{"formula": "gas-phase protolysis Cu(P(CH3)3)Cp + CH3OH → Cu(P(CH3)3)(CH3O) + CpH", "xc": "transition-state theory with Eckart tunneling on PBE0-D3(BJ)//ωB97X-D3(BJ)", "remark": "the same calculation in ωB97M-V missed its lab check on rates", "log10 of the rate constant in cm³ molecule⁻¹ s⁻¹ (100 °C, high-pressure limit)": -21.9, "log10 of the rate constant in cm³ molecule⁻¹ s⁻¹ (200 °C, high-pressure limit)": -20.4, "log10 of the rate constant in cm³ molecule⁻¹ s⁻¹ (300 °C, high-pressure limit)": -19.4, "log10 of the rate constant in cm³ molecule⁻¹ s⁻¹ (400 °C, high-pressure limit)": -18.6}
{"formula": "fivefold site of GaF3(01-12)", "case": "ligand transfer F* + Ga(CH3)3 → CH3* + GaF(CH3)2, which hands CH3 to a top Ga atom (originally bonded to 5 F), 2.01 nm^2 surface supercell", "xc": "r2SCAN+rVV10", "remark": "not checked against measurements", "reaction energy (from the separated reactants to the separated products) [eV]": 0.21, "reaction energy (from the separated reactants to the adsorbed products, before desorption) [eV]": -2.09, "desorption energy of the gaseous product [eV]": 2.30}
{"formula": "MgCp2 adsorbed on fluorinated rutile TiO2(110), with 5.2 terminal F and 5.2 bridging F per nm²", "case": "associative (non-dissociative) adsorption at 0.87 nm⁻²", "xc": "RPBE-D3//r2SCAN+rVV10", "remark": "not checked against measurements; partly dissociated, with a bond stretched by over 18%; the gap nearly closes, so it's sensitive to the cell and method; depends on the slab's thickness; the surface is metastable, as it has a lower form", "adsorption energy (negative if bound) [eV]": -1.70}
{"formula": "GaN with 33.3% cation-site Lu doping in the layered-hexagonal (h-BN-type) phase, layers held planar", "case": "wz (0001) in-plane lattice, ε∥ = 0%, 1 SQS, Ga32Lu16N48", "xc": "r2SCAN+rVV10", "effective coordination number of Ga": 3.2, "mean bond length of Ga [Å]": 1.880, "effective coordination number of Lu": 4.2, "mean bond length of Lu [Å]": 2.146, "effective coordination number of N": 3.0, "mean bond length of N [Å]": 1.931}
{"formula": "α-cristobalite SiO2(101) with 4.9 single silanols per nm²", "case": "band of the bend of OH bonded to Hf (mixed with the torsion of OH bonded to Si; one mode per cell) at the reacting site before the step O-HfCl2(OH)* + H2O → O-HfCl(OH)2* + HCl (earlier: HfCl4 binds at O-H and loses Cl as HCl, then H2O replaces the grafted group's Cl with OH, releasing HCl), 1.6 nm² cell", "xc": "DFT (PBEsol)", "remark": "not checked against measurements", "infrared intensity (per cell, field normal to the surface) [km/mol]": 22}
{"formula": "silicon carbide", "sg": "F-43m", "case": "substitutional F on the C site at the Si core of the Lomer edge dislocation, Burgers vector 1/2⟨110⟩, line along ⟨110⟩, glide plane (001), core structure: 5/7 ring, one defect per 12.3 Å of line", "xc": "HSE06 on r2SCAN geometries", "remark": "the same calculation in r2SCAN missed its lab check in Si; the crystal between the cell's cores is strongly sheared", "binding energy to the dislocation (positive if they attract, Fermi level 0.34 eV above the valence band) [eV]": 2.77, "binding energy to the dislocation (positive if they attract, Fermi level 2.18 eV above the valence band) [eV]": 3.66}
{"formula": "diamond cubic silicon", "case": "Bi at a substitutional site adjacent to interstitial Si (Bi_{Si}–Si_{i}), global-minimum configuration found for each charge state", "xc": "hybrid DFT (HSE06)", "lowest principal value of the elastic dipole (positive if it expands the crystal) (charge 0) [eV]": 8.1, "middle principal value of the elastic dipole (positive if it expands the crystal) (charge 0) [eV]": 9.6, "highest principal value of the elastic dipole (positive if it expands the crystal) (charge 0) [eV]": 30.5}
{"formula": "elementary step SiH(CH3)3* → Si(CH3)3* + H* on F-covered Ru(0001) with 11.8 preadsorbed F atoms per nm²", "case": "cell cross-section 1.02 nm^2", "xc": "RPBE//rev-vdW-DF2", "remark": "the barrier may be too high, as the path starts above the reactants' lowest state; any barrier to entering the layer is left out", "energy of the transition state relative to the gas-phase reactant [eV]": 1.95}
{"formula": "non-crystalline In–Ga–Zn oxide with [In]:[Ga]:[Zn] = 1:2:1", "case": "In atom (bonded to 5 O at 1.99 to 2.30 Å), defect-free, melt-quenched sample 8", "xc": "HSE06 on r2SCAN geometries", "remark": "such values missed their lab check, which had only other elements; a learned potential made the glass; the sign means little, as η is near 1", "quadrupole coupling C_Q of ¹¹⁵In [MHz]": -324}
{"formula": "non-crystalline In–Ga–Zn oxide with [In]:[Ga]:[Zn] = 3:1:1", "case": "Zn atom (neighbours O at 2.00, 2.02, 2.05 and 2.11 Å; H at 1.72 Å; nearest metal In at 2.81 Å; 1.72 Å from the defect) at interstitial H (charge -1; as H on metal; nearest metals Zn at 1.7 Å, In at 1.8 Å, Zn at 2.8 Å, Ga at 3.1 Å and In at 3.2 Å)", "xc": "HSE06 on r2SCAN geometries", "remark": "such values missed their lab check; a learned potential made the glass; usually not the lowest form at this charge; the sign means little, as η is near 1", "quadrupole coupling C_Q of ⁶⁷Zn [MHz]": -9.7, "field-gradient asymmetry η": 0.98}
{"formula": "GaN(0001) surface with hydrogen adatoms", "case": "neutral As atom on N's site, three out of four top-layer atoms carry H, 1.05 nm² simulation cell", "xc": "ωB97M-V//r2SCAN+rVV10", "remark": "r2SCAN+rVV10 missed its lab check; includes a rearrangement of the surface", "segregation energy from the sixth atomic layer to the fourth atomic layer (negative if favourable) [eV]": -0.34}
{"formula": "amorphous In2O3 (a-In2O3)", "case": "In atom (bonded to 5 O; 3.35 Å from the defect) at interstitial H (charge -1; as H on metal; nearest metals In at 1.9 Å, In at 2.1 Å, In at 2.9 Å, In at 3.3 Å and In at 3.4 Å)", "xc": "HSE06 on r2SCAN geometries", "remark": "such values missed their lab check, which had only other elements; a learned potential made the glass; usually not the lowest form at this charge", "quadrupole coupling C_Q of ¹¹⁵In [MHz]": 197}
{"formula": "fluorinated β-Ga2O3(010) with 11.6 F/nm²", "case": "ligand transfer F* + B(NMe2)3 → NMe2* + BF(NMe2)2, which hands NMe2 to a top Ga atom (originally bonded to 3 F and 2 O), 1.37 nm^2 surface supercell", "xc": "r2SCAN+rVV10", "remark": "the surface is metastable, as it has a lower form", "length of the new N-Ga bond in the product [Å]": 2.06}
{"formula": "free-standing GeO2 in the rutile structure (P42/mnm, (110) slab, thickness = 6 cation layers)", "case": "2×1 supercell, non-passivated, 2 La_Ge and 1 V_O in each 36 Å² cell, dopants placed in the interior (middle) layers", "xc": "r2SCAN+rVV10", "remark": "not checked against measurements", "mean effective coordination number of La": 6.35, "mean bond length of La [Å]": 2.462, "mean Bader charge of La [e]": 2.23, "shortest distance from La to La [Å]": 3.70, "shortest distance from La to O vacancy [Å]": 2.86, "mean change in the bond vectors far from the dopants [Å]": 0.02}
{"formula": "the aqueous cleavage of the Si-C bond of Si(OH)3-CH3 (a cluster model of a low-k organosilicate) by acid hydrolysis with H3O⁺", "case": "2 further explicit waters, etchant at 1 mol/L, dissociative path", "xc": "r2SCAN-D4/SMD//B3LYP-D4", "remark": "this method missed its lab check; probably too high, as the hydronium must stay beside the bond", "Gibbs energy of the reactant complex relative to the separated reactants (25 °C) [kJ/mol]": 19.3, "Gibbs energy of the first transition state relative to the separated reactants (Si-C breaks and H transfer, 25 °C) [kJ/mol]": 149.5, "Gibbs energy of the first intermediate relative to the separated reactants (with the bond broken and nothing in its place, 25 °C) [kJ/mol]": 115.3, "Gibbs energy of the second intermediate relative to the separated reactants (with the bond broken and nothing in its place, 25 °C) [kJ/mol]": 124.6, "Gibbs energy of the third transition state relative to the separated reactants (Si-O forms and 2 H transfers, 25 °C) [kJ/mol]": 137.1, "Gibbs energy of the product complex relative to the separated reactants (25 °C) [kJ/mol]": -61.1}
{"formula": "α-alumina", "case": "La dopant on an Al site adjacent to the O vacancy (La_{Al}–V_{O}), charge -1, spin 1/2, about C1 symmetry, nucleus: Al with 5 O at 1.85 to 2.08 Å, 2.85 Å from the atom with the most spin", "xc": "PBEsol on HSE06 geometries", "quadrupole coupling eQVzz/h of ²⁷Al [MHz]": -10.9, "net spin on the atom (in its Voronoi cell) [electrons]": 0.087}